Mg3In2As4 (magnesium indium arsenide) (P-43m) by rev-vdW-DF2 -> density 4.08 g/cm³, energy above competing phases 231 meV/atom, states at Fermi level 0.40 per eV per atom
Cs2BiReO6 (cesium bismuth rhenium oxide) (Fm-3m) by r2SCAN -> density 7.87 g/cm³, energy above competing phases 142 meV/atom, cohesive energy 4.51 eV/atom
TlPb3Se3S (Pm-3m) by r2SCAN -> density 8.03 g/cm³, energy above competing phases 27 meV/atom, cohesive energy 3.21 eV/atom, states at Fermi level 0.24 per eV per atom
NaCa2N (sodium calcium nitride) (P6_3/mmc) by r2SCAN -> density 1.80 g/cm³, cohesive energy 3.17 eV/atom, states at Fermi level 0.313 per eV per atom
silver niobate (R3c) by r2SCAN -> density 6.73 g/cm³, energy above competing phases 15 meV/atom, cohesive energy 5.64 eV/atom [experiment: AgNbO3 (perovskite type): density = 6.782 g/cm³ (X-ray cell volume)]
Zn2NI (I-42d) by r2SCAN -> density 5.76 g/cm³, cohesive energy 2.57 eV/atom
Hf2TaN4 (hafnium tantalum nitride) (Cmmm) by PBE -> density 11.02 g/cm³, energy above competing phases 54 meV/atom, cohesive energy 7.38 eV/atom, states at Fermi level 0.19 per eV per atom
K2CaMgF6 (potassium calcium magnesium fluoride) (Fm-3m) by r2SCAN -> density 2.90 g/cm³, energy above competing phases 13 meV/atom, cohesive energy 4.72 eV/atom
intermetallic BaAuPbSn (Cmcm) by PBEsol -> density 9.24 g/cm³, states at Fermi level 0.36 per eV per atom
germanium dibromide (Pnma) by r2SCAN -> density 4.05 g/cm³, energy above competing phases 29 meV/atom, cohesive energy 2.74 eV/atom
NaLiTe (sodium lithium telluride) (P6_3mc) by r2SCAN -> density 3.61 g/cm³, energy above competing phases 38 meV/atom, cohesive energy 2.78 eV/atom
CaGaSiH (P3m1) by r2SCAN -> density 3.39 g/cm³, energy above competing phases 16 meV/atom, cohesive energy 3.44 eV/atom
intermetallic Ti2NbMo2 (I4/mmm) by r2SCAN -> density 7.67 g/cm³, energy above competing phases 75 meV/atom, cohesive energy 5.44 eV/atom, states at Fermi level 1.26 per eV per atom
ordered Cd0.5Zn0.5PS3 (C2) by r2SCAN+rVV10 -> density 3.44 g/cm³, energy above competing phases 2 meV/atom
Lu3Ru3GeAs2 (P-6) by r2SCAN -> density 11.18 g/cm³, energy above competing phases 83 meV/atom, cohesive energy 5.55 eV/atom, states at Fermi level 0.27 per eV per atom
LiSc2F7 (P4/mbm) by r2SCAN -> density 2.86 g/cm³, energy above competing phases 75 meV/atom, cohesive energy 5.55 eV/atom
K6HgTeSe3 (P6_3mc) by r2SCAN+rVV10 -> density 3.52 g/cm³, energy above competing phases 1 meV/atom, cohesive energy 2.70 eV/atom
RbTlSrCr2O8 (R3m) by r2SCAN+rVV10 -> density 5.04 g/cm³, cohesive energy 4.93 eV/atom
K2AgBi (Cmcm) by PBEsol -> density 4.73 g/cm³
B3 beryllium telluride by r2SCAN -> density 5.01 g/cm³, energy above competing phases -465 meV/atom, cohesive energy 3.50 eV/atom [experiment: density = 5.09 g/cm³ (zincblende, calculated (X-ray) density), cohesive energy = 661 kJ/mol (heats of formation)]
intermetallic LiMgCd (Cmcm) by r2SCAN -> density 4.09 g/cm³, energy above competing phases 8 meV/atom, cohesive energy 1.65 eV/atom, states at Fermi level 0.26 per eV per atom
Ti2SbN (P63/mmc) by r2SCAN -> density 6.63 g/cm³, energy above competing phases 103 meV/atom, cohesive energy 5.33 eV/atom, states at Fermi level 0.46 per eV per atom
Hg3O (mercury oxide) (C2/c) by rev-vdW-DF2 -> density 10.37 g/cm³, energy above competing phases 55 meV/atom
Ta2H7SiAs3O18 (P1) by r2SCAN -> density 4.39 g/cm³, energy above competing phases 30 meV/atom, cohesive energy 4.88 eV/atom
Li3NiMoO5 (P-1) by r2SCAN -> density 4.78 g/cm³, energy above competing phases 53 meV/atom, cohesive energy 4.93 eV/atom
NaHg2ScO4 (C2/m) by r2SCAN -> density 7.50 g/cm³, energy above competing phases 29 meV/atom, cohesive energy 3.90 eV/atom
cadmium telluride by r2SCAN -> density 5.65 g/cm³, energy above competing phases -333 meV/atom, cohesive energy 2.24 eV/atom [experiment: density = 5.851 g/cm³ (single crystal), cohesive energy = 94.6 kcal/mol, or 2.05 eV per atom (atomization energy per formula unit)]
BiCuTe3 (R3m) by PBE -> density 7.01 g/cm³, energy above competing phases 131 meV/atom, cohesive energy 2.67 eV/atom, states at Fermi level 0.83 per eV per atom
RaZnSbP (P4/nmm) by r2SCAN+rVV10 -> density 6.76 g/cm³, energy above competing phases 41 meV/atom, cohesive energy 3.18 eV/atom, states at Fermi level 0.11 per eV per atom
intermetallic TiZnAl (Cmmm) by r2SCAN -> density 5.08 g/cm³, energy above competing phases 5 meV/atom, cohesive energy 3.63 eV/atom, states at Fermi level 0.46 per eV per atom
cesium hexabromopalladate(IV) (P-3m1) by r2SCAN+rVV10 -> density 4.76 g/cm³, energy above competing phases 49 meV/atom, cohesive energy 2.78 eV/atom
Tl4SrHgS4 (thallium strontium mercury sulfide) (R-3m) by r2SCAN+rVV10 -> density 7.47 g/cm³, cohesive energy 3.19 eV/atom